Simulation summary

Calculations on Cd1 Mg1 O3 Zn1 (space group P3m1) (+0.75% [1-100] uniaxial strain) with WC yield a mean electron mass of 0.19 electron masses.
With PBE, we obtain for As1 Na1 Se1 Te1 (space group R3m) a mean electron mass of 0.13 electron masses.